First-principles data

## AuZr (space group P4/nmm, No. 129)
r2SCAN meta-GGA results
heat of formation: -0.61 eV/atom

## Br₃Cl₃Cs₂Zr (space group P1, No. 1)
PET-OMAD-S (machine-learned potential) results
heat of formation: -1.93 eV/atom

## magnesium indium oxide (space group Cmcm, No. 63)
DFT-LDA results
remark: doubtful: it includes the strain energy of another functional's geometry
heat of formation: -2.00 eV/atom

## HgMgSe₃Zn (space group Pmm2, No. 25)
HSE06 hybrid DFT results
remark: doubtful: it includes the strain energy of another functional's geometry
heat of formation: -0.85 eV/atom

## Au₃Sc₄ (space group R3̄m, No. 166)
BEEF-vdW results
remark: doubtful: it includes the strain energy of another functional's geometry
heat of formation: -0.55 eV/atom

## KY2FeO6 (space group R-3)
r2SCAN meta-GGA results
heat of formation: -2.54 eV/atom

## CdGeLi₂S₂Se₂ (space group P1, No. 1)
DFT (PBEsol) results
heat of formation: -0.80 eV/atom

## Si₄Sr₃Y (space group Cm, No. 8)
r2SCAN meta-GGA results
heat of formation: -0.56 eV/atom